Computed values

When hexagonal CdNa₆Se₄ (P6₃mc, hexagonal) is calculated with HSEsol, the magnetic moment is 0.0 Bohr magnetons per atom. We ran r²SCAN on rhombohedral LaScB₂O₆ (R3̄c, rhombohedral) and found that its magnetic moment is 0.0 Bohr magnetons per atom. We ran r2SCAN+U on orthorhombic Fe₂RbF₆ (Fmmm, orthorhombic) and found that its magnetic moment is 0.0 Bohr magnetons per atom. We ran r2SCAN+U on orthorhombic Ti₂LaSrO₆ (Imm2, orthorhombic) and found that its magnetic moment is 0.1 Bohr magnetons per atom. We ran PBE on Li3Y2MnAs4 (P-3m1) and found that its magnetic moment is 0.0 Bohr magnetons per atom. When rhombohedral ScWB₂O₆ (R3̄, rhombohedral) is calculated with r²SCAN, the magnetic moment is 0.0 Bohr magnetons per atom. When LiRh2Ir (Imm2) is calculated with PBE, the magnetic moment is 0.0 Bohr magnetons per atom. We ran r²SCAN on YFeGa4 (Pmma) and found that its magnetic moment is 0.0 Bohr magnetons per atom. When rhombohedral Mn₇TeO₁₂ (R3̄, rhombohedral) is calculated with r²SCAN (remark: the magnetic order is undecided), the magnetic moment is 1.2 Bohr magnetons per atom. We ran r2SCAN+rVV10 on TlSrI3 (Pnma) and found that its magnetic moment is 0.0 Bohr magnetons per atom. We ran r²SCAN on monoclinic Ru₂SnO₂Cl₄ (C2/m, monoclinic) and found that its magnetic moment is 0.2 Bohr magnetons per atom. When tetragonal PbAu₂La₂ (P4/mbm, tetragonal) is calculated with PBE, the magnetic moment is 0.0 Bohr magnetons per atom. When monoclinic PbHgAu₄P₄ (P2₁/m, monoclinic) is calculated with r2SCAN+rVV10, the magnetic moment is 0.0 Bohr magnetons per atom. When triclinic NiTlCs₂O₄ (P1̄, triclinic) is calculated with r2SCAN+U (remark: the magnetic order is undecided), the magnetic moment is 0.1 Bohr magnetons per atom. We ran r²SCAN on monoclinic WBa₂AgO₆ (C2/m, monoclinic) and found that its magnetic moment is 0.0 Bohr magnetons per atom. When trigonal Na₂RbI₃ (P3̄m1, trigonal) is calculated with PBE, the magnetic moment is 0.0 Bohr magnetons per atom. When Ni6GaSi2 (P-62m) is calculated with r²SCAN, the magnetic moment is 0.0 Bohr magnetons per atom. When tetragonal NiFe₂Ta₆ (I4/mcm, tetragonal) is calculated with r²SCAN, the magnetic moment is 0.0 Bohr magnetons per atom. We ran r²SCAN on orthorhombic CuTi₅P₂ (Cmcm, orthorhombic) and found that its magnetic moment is 0.0 Bohr magnetons per atom. We ran r2SCAN+U on monoclinic Ni₃Mo₂O₁₁Te (C2/m, monoclinic) and found that its magnetic moment is 0.0 Bohr magnetons per atom. We ran HSEsol on Cs2HgPdI6 (I4/mmm) and found that its magnetic moment is 0.0 Bohr magnetons per atom. When PbBeMnO4 (Pnma) is calculated with r2SCAN+U, the magnetic moment is 0.0 Bohr magnetons per atom. We ran PBE on orthorhombic Pb₃Cs₂S₄ (Ibam, orthorhombic) and found that its magnetic moment is 0.0 Bohr magnetons per atom. We ran r²SCAN on orthorhombic AlSrSbTe₄ (Pnma, orthorhombic) and found that its magnetic moment is 0.0 Bohr magnetons per atom.